Computed values

r2SCAN+rVV10 gives namansilite (NaMnSi2O6) a calculated direct gap E_g^dir of 1.04 eV.
r2SCAN+U gives iron fluoride (FeF4) (C2/c, monoclinic) a calculated direct gap E_g^dir of 1.84 eV.